At the HSE06 level, strontium incorporated on the hafnium sublattice neighboring strontium incorporated on the hafnium sublattice in HfZrO4 in Pc, No. 7 (polar orthorhombic phase, Hf and Zr in alternate (001) planes, charge -1, spin 1/2, about C1 symmetry, nucleus: Zr with 7 O at 2.03 to 2.38 Å, 2.11 Å from the atom with the most spin) (remark: this charge is never the stable one; the isotropic part is numerically unsure by about 3 MHz; the isotropic part lacks core polarization) shows a ⁹¹Zr principal hyperfine coupling constant of smallest magnitude of 13.5 MHz, an intermediate-magnitude principal value of the ⁹¹Zr hyperfine tensor of 14.2 MHz and a largest-magnitude principal value of the ⁹¹Zr hyperfine tensor of 16.3 MHz.
At the rev-vdW-DF2 level, outward diffusion of C at the Si-terminated C49-TiSi2(021) surface (axes a < c < b, 1.2 C atoms/nm², from its most stable site 2.37 to 4.73 Å deep to that up to 2.37 Å deep) (remark: not checked against measurements; the real surface would probably be partly covered by its own adatoms; a lower route may have been missed; not the effective barrier, as the route passes a lower minimum that would trap the atom) shows an energy of the saddle point relative to the starting site, without zero-point energy of 1.78 eV.
According to optB86b-vdW on r²SCAN geometries, Pt on N's site in TiTaN2 in I41/amd (an ordered alloy) (remark: not checked against measurements) has a solution energy of Pt relative to bulk Pt and N2 of 6.03 eV.
According to LAK ΔSCF on r²SCAN geometries, an Al atom (bonded to 3 O at 1.75 to 1.86 Å and 1 N at 1.83 Å; bonded to the added N; 2.9 Å into the amorphous Al2O3 from the electrode's outer plane) at N on O's site (1.9 Å into the amorphous Al2O3 from the electrode's outer plane) in a stack of amorphous Al2O3 capacitor with TiN(001) electrodes and 5.2 excess O atoms per nm² (remark: atoms' shifts narrowly missed their lab check; one small model of the interface; the stack has a lower, rebuilt form; the shift's zero is unsure by a few tenths of an eV; the frozen core made Al's shifts 12% off in test molecules) has an Al 2p binding energy shift with respect to the average in defect-free amorphous Al2O3 at 3–5.5 Å from the metal of -0.87 eV.
According to r2SCAN, an O atom (neighbours Ga at 1.88 Å (which has 4 O), In at 2.10 Å (5 O), In at 2.14 Å (5 O); 3.61 Å from the defect) at an O vacancy holding one H (charge -1; as H on metal; the missing O was bonded to 2 In, 1 Ga and 1 Zn; nearest metals In at 1.7 Å, Ga at 2.0 Å, In at 2.4 Å, Zn at 2.7 Å and Zn at 3.4 Å) in low-density amorphous InGaZnO4 (4.75 g/cm³) (remark: such values missed their lab check; a learned potential made the glass; it may ionize in a larger cell; metals trap two of the electrons, and in HSE06 such forms are almost never as stable as charge +1) has a ¹⁷O C_Q of 5.25 MHz and an asymmetry parameter η of the electric field gradient tensor of 0.64.
According to r2SCAN, tetragonal NbAl3 in I4/mmm, No. 139 (tI8 D0₂₂, stretched along [101] under uniaxial stress) has an interatomic distance of the most elongated Nb-Al neighbor pair at 0% strain in tension of 2.875 angstrom, an interatomic distance of the most elongated Nb-Al neighbor pair at 1% strain in tension of 2.902 angstrom, an interatomic distance of the most elongated Nb-Al neighbor pair at 2.5% strain in tension of 2.945 angstrom, an interatomic distance of the most elongated Nb-Al neighbor pair at 5% strain in tension of 3.019 angstrom, an interatomic distance of the most elongated Nb-Al neighbor pair at 7.5% strain in tension of 3.097 angstrom and an interatomic distance of the most elongated Nb-Al neighbor pair at 10% strain in tension of 3.180 angstrom.
At the BEEF-vdW on rescaled rev-vdW-DF2 geometries level, inward diffusion of N at the Al-terminated gamma-TiAl(110) surface (indices of the four-atom cell, 1.5 N atoms/nm², from its most stable site on the surface to that up to 2.15 Å deep) (remark: not checked against measurements) shows an E_a (overall, without ZPE) of 1.68 eV.
According to RPBE on r²SCAN geometries, calcium incorporated on the aluminum sublattice in tetragonal CuAl2 in I4/mcm, No. 140 (remark: not checked against measurements) has a heat of solution of calcium (references: bulk Ca and bulk Al) of 0.21 eV.
According to r2SCAN, vacancy-assisted germanium migration in trigonal W2C in P-31m, No. 162 (substituting for W, as a complex with a vacant W site) has a q_Bader(Ge) at the transition state of 0.33 e, a transition-state germanium magnetic moment of 0 μ_B, a V_rel (saddle point) of -1.9 Å³, a d_min(Ge-C) at the TS of 2.14 angstrom and a d_min(Ge-W) at the TS of 2.51 angstrom.
According to r²SCAN+rVV10//rev-vdW-DF2, adsorbed H2O on Rh(211) bearing 1.7 preadsorbed 1,1,1,5,5,5-hexafluoroacetylacetonate (hfac) groups per nm² (1.78 nm² cell, hfac: hexafluoroacetylacetonate) (remark: the same calculation in rev-vdW-DF2 missed its lab check on clean surfaces; the layer rearranges into a lower form than its reference; the search may have missed a lower arrangement of the layer; the slab's lower magnetic state isn't used; the clean surface's cell may differ in width) has a shift in adsorption energy vs. the clean surface (positive if weaker) of -0.41 eV.
At the PBEsol ΔSCF on r²SCAN+rVV10 geometries level, a surface O atom (bonded to H and Hf, and to Hf of the adsorbate; donating an H bond to N; 0.1 Å above the adsorbate-free surface's top heavy atom) beside intact adsorbed Hf(NEt2)4 on hydroxylated monoclinic HfO2(-111) surface (2.3 terminal OH/nm², 2.3 bridging OH/nm²) (surface coverage 0.57 nm⁻²) (remark: its lab check passed, but had no case like this; at best metastable, as a reacted form is lower) shows an E_B(O 1s) (adsorbate-free surface E_vac = 0, calibrated to one experimental line) of 535.73 eV and an O 1s core-level shift with respect to the substrate line of 0.38 eV.
At the r²SCAN+rVV10 level, a single zirconium atom on the (100) face of platinum (remark: this method missed its lab check on metal adatoms) shows an E_ad, free-atom reference (negative for exothermic adsorption) of -9.258 eV.